According to DD-PBE0 on HSE06 geometries, a substitutional antimony atom next to a single vacancy (SbSi–VSi) in diamond cubic Si (charge 0, spin 1/2, about Cs symmetry, nucleus: Si with 4 Si at 2.36 Å, 5.92 Å from the atom with the most spin) (remark: the ground state is unsure; the isotropic part lacks core polarization) has a ²⁹Si isotropic hyperfine coupling constant of -11.4 MHz and a ²⁹Si dipolar hyperfine coupling T (A∥ = a_iso + 2T) of -2.06 MHz.